Simulation summary

crystal & system & functional & remark & initial-state oxygen 1s core-electron binding energy minus its mean value in the film without defects [eV] & initial-state O 1s core-level binding energy shift relative to the same atom in the defect-free structure [eV] \\
\hline
amorphous In2O3 & O atom (neighbours In at 2.17 Å (which has 5 O), In at 2.22 Å (5 O), In at 2.28 Å (4 O), In at 2.32 Å (6 O); 3.64 Å from the defect) at an O vacancy (charge 0; the missing O was bonded to 3 In; nearest metals In at 1.5 Å, In at 1.8 Å, In at 3.0 Å, In at 3.6 Å and In at 3.7 Å) & DFT-r2SCAN & not checked against measurements; a learned potential made the glass; with the core hole its sign may differ & 0.58 & -0.23 \\
InGaZnO$_{4}$ (amorphous) & O atom (bonded to 1 Ga and 3 Zn; 3.43 Å from the defect) at interstitial H (charge -1; as H on metal; nearest metals Zn at 1.8 Å, In at 1.8 Å, In at 2.6 Å, In at 3.2 Å and Ga at 3.3 Å) & DFT-r2SCAN & not checked against measurements; a learned potential made the glass; usually not the lowest form at this charge; includes a lasting rearrangement of the glass; without the cell's charged background, about 0.2 eV higher per unit of positive charge; with the core hole its sign may differ & 0.59 & 0.15 \\
non-crystalline In–Ga–Zn oxide with [In]:[Ga]:[Zn] = 4:1:1 & O atom (bonded to 1 In, 1 Ga and 2 Zn; 2.91 Å from the defect) at interstitial H (charge -1; as H on metal; nearest metals In at 1.8 Å, In at 1.9 Å, Zn at 3.1 Å, In at 3.3 Å and Ga at 3.3 Å) & DFT-r2SCAN & not checked against measurements; a learned potential made the glass; usually not the lowest form at this charge; without the cell's charged background, about 0.2 eV higher per unit of positive charge; with the core hole its sign may differ & -0.03 & 0.02 \\
a-InZnO (In:Zn = 1:1) & O atom (bonded to 2 In and 2 Zn; to 2 In and 3 Zn without the defect; 2.92 Å from the defect) at an O vacancy (charge +2; the missing O was bonded to 1 In and 3 Zn; nearest metals Zn at 2.0 Å, Zn at 2.2 Å, Zn at 2.5 Å, In at 2.6 Å and Zn at 3.4 Å) & DFT-r2SCAN & not checked against measurements; a learned potential made the glass; without the cell's charged background, about 0.2 eV higher per unit of positive charge; with the core hole its sign may differ & 0.18 & 0.08 \\